Simulation summary

Task: estimate the transition-state theory on r²SCAN+rVV10 result for one HF molecule in borophosphosilicate glass (BPSG) with 3 B and 2 P atoms per 14 Si atoms (Si28B6P4O75 cell) (remark: not checked against measurements; the glass is a bond-switching model; for the intact gas, which may also react with the glass; uncertain by an order of magnitude or more; a real film may be far more permeable).
Answer: log10 of the permeability in mol/(m s Pa) (dilute gas, 200 °C, median over 5 cells) -14.0, log10 of the permeability in mol/(m s Pa) (dilute gas, 400 °C, median over 5 cells) -14.3 and log10 of the permeability in mol/(m s Pa) (dilute gas, 900 °C, median over 5 cells) -14.5

Q: What does RPBE//r²SCAN+rVV10 give for the etch step (*N)3Si(NH2) + HF(g) → (*N)3SiF + NH3(g) (HF replacing NH2) on amorphous Si3N4 with 4.3 NH2 and 4.3 NH per nm² (at the Si that starts bonded to N at 1.72, N at 1.75, N at 1.77 and N at 1.77 Å, whose 1.72 Å bond breaks, 1.16 nm² cell) (remark: r2SCAN+rVV10 missed its lab check on barriers; its edge-sharing tetrahedra may be unusually reactive; one patch of a glass that a learned potential made; one site of one small amorphous model; the surface is metastable, as it has a lower form)?
A: The activation barrier (from the adsorbed state) is 1.16 eV, the transition-state energy (relative to the separated reactants) is 0.52 eV and the reverse barrier (from the adsorbed products) is 1.76 eV.

Q: What does DFT-PBEsol give for the Ru vacancy on Ru/Si-terminated Pnma Ru2Si(010) (ideal cut) (remark: the same calculation in r2SCAN missed its lab check on pure metals' adatoms; a lower path may exist; this ideal face wouldn't be stable in equilibrium)?
A: The migration barrier (along [100]) is 1.59 eV, the activation energy of diffusion, formation plus migration (along [100], stoichiometric crystal at 300 °C) is 2.45 eV, the migration barrier (across [100]) is 2.26 eV, the activation energy of diffusion, formation plus migration (across [100], stoichiometric crystal at 300 °C) is 3.12 eV and the migration barrier counted from the lowest metastable state on its path (across [100]) is 2.26 eV.

Task: estimate the DFT (r2SCAN) result for NiAs-type IrSn (P63/mmc) (r2SCAN structure).
Answer: mean Fermi velocity 9.47 ×10⁵ m/s

Task: estimate the rev-vdW-DF2 result for Co(CO)3 adsorbed on the Co/Si termination of CoSi2(110).
Answer: shortest bond from adsorbate Co to surface Si 2.29 Å, shortest bond from adsorbate Co to surface Co 2.50 Å, shortest bond from adsorbate C to surface Co 1.98 Å, longest Co-C bond length within the adsorbate 1.89 Å and longest C-O bond length within the adsorbate 1.17 Å

Q: What does ωB97X-D3(BJ) give for gaseous Hf(NEtMe)3⁻ (singlet, anion of: tris(ethylmethylamido)hafnium) (remark: more diffuse functions might bind the anion more)?
A: The zero-point energy is 8.933 eV.

Q: What does r²SCAN+rVV10 give for the reaction Mo(C6H6)2 → C12H11Mo* + H* (by C-H scission) at a full inhibitor layer of acetic acid (bound by AcOH → C2H3O2* + ½ H2; 7.4 per nm²), less one molecule per cell, on bare W(110) (1.48 nm² cell) (remark: not checked against measurements; a higher saddle may lie on the way; a lower path may exist; a spectator ligand has slipped on or left its metal)?
A: The activation barrier (from the adsorbed state) is 4.40 eV.

Task: estimate the DFT-PBEsol result for O in an interstitial site at the commensurate MoSi2(110)/TiN(111) interface, MoSi2 in its tetragonal form and TiN with Ti termination (one solute atom per 0.71 nm², matched at 4:9 surface cells, rotated by 0.1°, TiN strained by 0.9% and 0.6%) (remark: the same calculation in r2SCAN missed its lab check; an idealized interface, with no sites tried inside the TiN; the conductor would break within itself first).
Answer: Rice-Wang change in the work of separation per solute atom (negative if embrittling) (solute on the MoSi2 fracture surface) -0.81 eV

Q: What does binary-encounter-Bethe (BEB) theory on Hartree-Fock orbitals with an ωB97M-V threshold give for gaseous AsHMe2 (name: dimethylarsine) (remark: not checked against measurements)?
A: The total electron-impact ionization cross section at 70 eV is 10.3 Å², the total electron-impact ionization cross section at 100 eV is 9.80 Å², the total electron-impact ionization cross section at 200 eV is 7.47 Å², the total electron-impact ionization cross section at 500 eV is 4.24 Å² and the total electron-impact ionization cross section at 1000 eV is 2.53 Å².

Task: estimate the CCSD(T)//PBE0-D3(BJ) result for the gas-phase reaction InCl2(NEtMe) → InCl(NEtMe) + Cl (remark: not checked against measurements).
Answer: bond dissociation enthalpy at 298 K 356.7 kJ/mol

Task: estimate the TASK on r²SCAN geometries result for ZnO (P63mc) with Zr on 2.08% of the Zn sites (8.8×10²⁰ cm⁻³) (periodic array of neutral dopants, at the undoped r2SCAN lattice, no spin-orbit coupling) (remark: the same calculation in HSE06 missed its lab check).
Answer: rise of the absorption edge (undoped host with as many electrons in rigid bands) 1.584 eV, optical effective mass (undoped host with as many electrons in rigid bands) 0.506 m_e and unscreened plasma energy (undoped host with as many electrons in rigid bands) 2.19 eV

Task: estimate the PBE0-D3(BJ) result for the gas-phase reaction Hf(NCO)(OMe)3 → Hf(OMe)3 + NCO.
Answer: Hf-N distance to the leaving ligand in the reactant 2.055 Å, total Wiberg-Mayer bond order to the leaving ligand 0.75, relaxed force constant of the bond that breaks 285 N/m, Bader charge on the leaving ligand in the reactant -0.73 e and electronic dissociation energy to unrelaxed fragments 549 kJ/mol